AlGa4O12Sc3 (space group P1, #1) was studied in MACE-MPA-0 (machine-learned potential), where its formation energy equals -2.7 eV per atom.
GeHf2O8Si (space group Cmmm, #65) was studied in DFT-PBEsol, where its CBM effective mass equals 0.40 m_e.
Within SevenNet-0 (machine-learned potential), BaSrZrTiO6 (space group Pmmm) is found to have a B0 of 160 GPa.
Within PET-MAD-S 1.6 (machine-learned potential), Cs2LaYZn2Te6 (space group C2/m) is found to have a G_Hill of 11.16 GPa, an E_Hill of 27.91 GPa, a maximum phonon frequency at Γ (simulation cell) of 191.4 cm-1, a mixing enthalpy with respect to Cmcm CsLaZnTe3 and Cmcm CsYZnTe3 of 2.030 meV atom⁻¹, a Poisson's ratio (Voigt–Reuss–Hill average) of 0.250 and a longitudinal wave velocity of the polycrystalline aggregate of 2.572 km s⁻¹.
Within DFT-PBE, a (110)-oriented InN3ScY surface (space group I4mm, #107) (7.1 Å thin film) is found to have an ionization potential (IP) of 3.7 eV.
Within optB86b-vdW, a (110)-oriented Li2MgTl surface (space group Fm-3m, #225) (9.4 Å thin film) (remark: doubtful: it includes the strain energy of another functional's geometry) is found to have a surface formation energy of 0.7 J/m^2.
FeRu (space group C2/m, #12) was studied in SevenNet-l3i5 (machine-learned potential), where its B0 equals 274 GPa.
A neutral nitrogen vacancy in osbornite (titanium nitride) (cell size N_atoms = 32) was studied in DFT (r2SCAN), where its average outward displacement of the defect's nearest neighbors equals 0.074 Å and its greatest distance moved by any host atom equals 0.074 Å.